According to r2SCAN+rVV10//rev-vdW-DF2, SiH<sub>4</sub> adsorbate on tetragonal WSi<sub>2</sub>(112) (Si termination) precovered with N(CH<sub>3</sub>)<sub>2</sub> at 4.0 nm⁻² (slab area 1.24 × 10⁻¹⁴ cm² per cell) (remark: the same calculation in rev-vdW-DF2 missed its lab check on clean surfaces) has a chemisorption or physisorption energy (negative if bound) of -0.25 eV and a coverage-induced change in adsorption energy from the clean surface (positive if weaker) of -0.02 eV.

At the PBEsol ΔSCF on r2SCAN+rVV10 geometries level, a C atom (bonded to H and 2 C, and to Si of the surface) of intact adsorbed pyridine on bare 2×2 adatom–rest-atom reconstructed (111) face of Si (adsorbed at an areal density of 0.65/nm²) (remark: the real surface's full reconstruction is left out) shows a C 1s binding energy (referenced to the vacuum level of the adsorbate-free surface, calibrated to one measured line) of 289.20 eV.

According to r²SCAN, an In atom (with a share of the trapped electrons; neighbours O at 2.16, 2.21, 2.25 and 2.43 Å; nearest metal Ga at 2.73 Å; 2.66 Å from the defect) at interstitial H (charge -1; as a hydroxyl; nearest metals Ga at 2.6 Å, In at 2.7 Å, In at 2.7 Å, Zn at 2.8 Å and Zn at 2.8 Å) in amorphous InGaZnO_x (In/Ga/Zn molar ratio 3/1/2) (remark: not checked against measurements; a learned potential made the glass; metals trap two of the electrons, and in HSE06 such forms are almost never as stable as charge +1; includes a lasting rearrangement of the glass; without the cell's charged background, about 0.2 eV higher per unit of positive charge; with the core hole its sign may differ) has an In 1s XPS binding energy shift (initial-state approximation) referenced to the mean of all In sites in the defect-free film of 0.53 eV and an initial-state chemical shift of the In 1s XPS binding energy from the same atom's defect-free value of 0.28 eV.

According to r2SCAN-D4/SMD//B3LYP-D4, the aqueous oxidation of the Ge-Si bond of GeH3-SiH3 (a cluster model of SiGe) by ClO⁻ (3 further explicit waters, etchant at 1 mol/L, one-step oxidation) (remark: this method missed its lab check) has a Gibbs energy change ΔG for forming the prereaction complex from the separated reactants at 25 °C of 30.2 kJ/mol, a Gibbs energy of the transition state relative to the separated reactants (Ge-O forms, Si-O forms, Ge-Si breaks and O-Cl breaks, 25 °C) of 31.8 kJ/mol and a G<sub>rel</sub> of the product complex (25 °C, reference: infinitely separated reactants) of -364.3 kJ/mol.

At the harmonic transition-state theory on RPBE//rev-vdW-DF2 level, the dissociation of Ru(acac)3* into Ru(acac)2* and acac* on Ru(0001) with 15.7 preadsorbed Zn atoms per nm² (1.59 nm² cell, acac: acetylacetonate) (remark: DFT didn't follow the whole path; may be too fast, as any rise to the separated fragments isn't counted) shows a log10 of the reactive sticking coefficient at 300 °C of -33.6.

At the HISS level, the H-decorated V_N near the interface between Si<sub>3</sub>N<sub>4</sub> and the polar GaN surfaces (GaN(0001)/a-Si<sub>3</sub>N<sub>4</sub>, Ga face, interface 1, distance 5.1 Å into a-Si<sub>3</sub>N<sub>4</sub>) (remark: one site in one model; includes a wider rearrangement of the stack; the passivant doesn't stay bonded at the defect; its rebonding leaves an atom further out short of a bond; its depth differs with its charge; not checked against measurements) shows a passivation energy referenced to molecular H<sub>2</sub> (negative = exothermic, E<sub>F</sub> at mid-gap of GaN) of -1.56 eV.

At the HSE06 on r2SCAN geometries level, 4H-SiC (P63mc) with Se on 2.78% of the Si sites (1.3×10²¹ cm⁻³) (periodic array of neutral dopants, site beside 4 C (quasi-cubic), at the undoped r2SCAN lattice, site symmetry 3m, no spin-orbit coupling) (remark: not checked against measurements; another form is close in energy, and other methods may prefer it) shows a dopant-induced VB edge shift (host-core reference) of -0.054 eV, a spectral weight retained by the valence band edge of 98 %, a percentage contribution of selenium to the valence band maximum (VBM) of 0.6 %, a doping-induced conduction band edge shift (aligned at the host cores) of -0.107 eV, an unfolded spectral weight of the conduction band minimum of 89 % and an atom-projected weight of Se at the conduction band edge E<sub>C</sub> of 13 %.

At the HSE06 level, interstitial O near the SiO<sub>2</sub>/Si<sub>0.75</sub>Ge<sub>0.25</sub>(001) interface, with the Si<sub>0.75</sub>Ge<sub>0.25</sub> strained to Si (2.4 Å from interface 1 in a-SiO<sub>2</sub>, bonded to 2 Si for q = 0 and to 2 Si for q = -2) (remark: one site in one model; the defect moves or rebonds away from this site; its depth differs with its charge; this method missed its lab check) shows an effective U for charge state -1 of 0.56 eV.